First-principles data

| formula | symmetry | system | functional | result | measured |
|---|---|---|---|---|---|
| SrLaAu2P2 | P-3m1 | -2.4% uniaxial strain along [11-20] | DFT-HSE06 | density of states within about 0.2 eV of the Fermi energy 0.299 states/eV per atom; ΔE vs. the undeformed cell 5.885 meV/atom; σ (uniaxial, tension positive) -3.358 GPa | - |
| tetragonal Ca4SnP | #123 | - | MS2 | density of states within about 0.2 eV of the Fermi energy 0.414 states/eV per atom | - |
| cubic Mg2AuRh | #225 | - | r2SCAN-L | density of states within about 0.2 eV of the Fermi energy 0.491 states/eV per atom; mean carrier speed at the Fermi energy 6.120 10⁵ m/s | - |
| cubic PdAl | #198 | - | r2SCAN+rVV10 | density of states within about 0.2 eV of the Fermi energy 0.254 states/eV per atom | - |
| B2 CoAl | Pm-3m | - | r2SCAN+rVV10 | density of states within about 0.2 eV of the Fermi energy 0.395 states/eV per atom; mean carrier speed at the Fermi energy 3.177 10⁵ m/s | - |
| cubic IrGe | #198 | - | DFT-HSE06 | density of states within about 0.2 eV of the Fermi energy 0.113 states/eV per atom | - |
| cubic La6LuScO2 | #225 | - | DFT-r2SCAN | density of states within about 0.2 eV of the Fermi energy 0.786 states/eV per atom | - |
| trigonal Pd2Tl3 | #164 | -2.4% (10-10) biaxial strain | optB88-vdW | density of states within about 0.2 eV of the Fermi energy 0.301 states/eV per atom | - |
| tetragonal MgIr4Zn2Ga | #123 | - | BLYP | density of states within about 0.2 eV of the Fermi energy 0.564 states/eV per atom | - |
| V2Cu3Ir3 | P-6m2 | - | HSE12s | density of states within about 0.2 eV of the Fermi energy 0.394 states/eV per atom | - |
| orthorhombic molybdenum triselenide | #74 | - | PBEsol+U | density of states within about 0.2 eV of the Fermi energy 0.582 states/eV per atom | - |
| BaPt4Ga | F-43m | - | MS-PBEl | density of states within about 0.2 eV of the Fermi energy 0.284 states/eV per atom | - |
| face-centered cubic platinum | - | - | MGGAC | density of states within about 0.2 eV of the Fermi energy 1.712 states/eV per atom; mean carrier speed at the Fermi energy 4.174 10⁵ m/s; orientationally averaged unscreened plasma frequency 8.707 eV; direction-averaged resistivity scaling figure of merit (ρ0λ) 3.910 10⁻¹⁶ Ω m² | plasma energy 6.6 eV (300 K, infrared Drude fit) |
| tetragonal LaPdAgGa2 | #119 | - | BEEF-vdW | density of states within about 0.2 eV of the Fermi energy 0.833 states/eV per atom | - |
| WPt5 | P-62m | at 1.5 GPa | DFT-r2SCAN | density of states within about 0.2 eV of the Fermi energy 1.029 states/eV per atom | - |
| MnCoPtNi | Pmmm | +1.5% biaxial strain in the (001) plane | MVS | density of states within about 0.2 eV of the Fermi energy 0.966 states/eV per atom; mean carrier speed at the Fermi energy 3.154 10⁵ m/s; spin polarisation of the electronic states near the Fermi level -66.90 %; largest local spin magnetic moment μ_spin 3.705 μ_B | - |